DFT results

When MnGe2O6 in P42/mnm (temperature: 300) is calculated with r2SCAN, the fractional four-phonon contribution to the inverse lifetime of heat-carrying phonons at 300 K from Boltzmann transport theory at the r2SCAN level is 2.6 % and the Λ_50 at 300 K (phonon BTE, r2SCAN) is 88.0 nm.